{"formula": "VSn2", "case": "(0001) film, about 7 Å thick, with Pb for the outermost Sn", "xc": "HSE06 hybrid DFT", "computed band gap [eV]": 0.00}